LDA predicts that HfTaC2 [C2/m] (P4/mmm order) (remark: doubtful: it includes the strain energy of another functional's geometry) has a configurational energy (Cm ordering taken as zero) of 13.09 meV per atom.
PBEsol+D3(BJ) predicts that ZnCd3S4 [Cm] (P1 order with 46% unlike pairs) (remark: doubtful: it includes the strain energy of another functional's geometry) has a configurational energy (Cm ordering taken as zero) of -6.208 meV per atom.
HSE06 gives SnGe3Se4 [Pm] (remark: doubtful: it includes the strain energy of another functional's geometry) a configurational energy (Cm ordering taken as zero) of 0.486 meV per atom.
PET-OMat-S (machine-learned potential) gives In2SbAs [P1, no. 1] a configurational energy (Cm ordering taken as zero) of 0.847 meV per atom.
PET-OMat-S (machine-learned potential) gives MgZnO2 [P3m1, no. 156] a configurational energy (Cm ordering taken as zero) of 0.548 meV per atom.
MACE-MPA-0 (machine-learned potential) predicts that GeSiN2O [P1, no. 1] (P1 ordered phase, 71% dissimilar pairs) has a configurational energy (Cm ordering taken as zero) of -3.807 meV per atom.
PW91 predicts that W3Mo5N8 [P-3m1, no. 164] (remark: doubtful: it includes the strain energy of another functional's geometry) has a configurational energy (Cm ordering taken as zero) of 9.033 meV per atom.
HSE06 predicts that Ge2BiSbTe5 [P1] (P1 order with 67% unlike pairs) (remark: doubtful: it includes the strain energy of another functional's geometry) has a configurational energy (Cm ordering taken as zero) of -5.271 meV per atom.
PET-OMat-S (machine-learned potential) gives Zn2VAsO7 [C2/m, no. 12] (C2/m ordered phase, 0% dissimilar pairs) a configurational energy (Cm ordering taken as zero) of 11.84 meV per atom.
r²SCAN predicts that ScInN2 [P4/mmm, no. 123] (remark: doubtful: it includes the strain energy of another functional's geometry) has a configurational energy (Cm ordering taken as zero) of 13.60 meV per atom.
GGA-PBE predicts that PbSiGe2 [Pm] (P1 order with 67% unlike pairs) has a configurational energy (Cm ordering taken as zero) of 26.40 meV per atom.
GGA-PBE gives Y2HfTiO7 [C2/m] (C2/m order with 0% unlike pairs) a configurational energy (Cm ordering taken as zero) of 10.09 meV per atom.